With CHGNet 0.3.0 (machine-learned potential), we obtain for tetragonal zirconium(IV) oxide (-3.6% biaxial strain in the (001) plane) a min. optical phonon freq. at Γ (imag. as negative) of 143.0 cm⁻¹.
Calculations on YSc2AlN4 (space group No. 123) with GGA-PBE yield a min. optical phonon freq. at Γ (imag. as negative) of -212.8 cm⁻¹.
With GGA-PBE, we obtain for CsCl-type cobalt monosilicide (+2.4% biaxial strain in the (111) plane) a min. optical phonon freq. at Γ (imag. as negative) of 209.5 cm⁻¹.
With PET-OMAD-S (machine-learned potential), we obtain for AuCuSn2 (space group No. 164) (-1.2% uniaxial strain along [0001]) a min. optical phonon freq. at Γ (imag. as negative) of 79.09 cm⁻¹.
With GGA-PBEsol, we obtain for LuGaO3 (space group P63/mmc) (+1% biaxial strain in the (0001) plane) a min. optical phonon freq. at Γ (imag. as negative) of 62.63 cm⁻¹.
Calculations on Cd3ZnSe4 (space group Pm) with GGA-PBEsol yield a min. optical phonon freq. at Γ (imag. as negative) of 33.25 cm⁻¹.
Calculations on anatase TiO2 (space group I41/amd) with GGA-PBE yield a min. optical phonon freq. at Γ (imag. as negative) of 118.6 cm⁻¹.
With PET-OMat-S (machine-learned potential), we obtain for Au2AlSn (space group No. 187) (-1.5% uniaxial strain along [0001]) a min. optical phonon freq. at Γ (imag. as negative) of 37.33 cm⁻¹.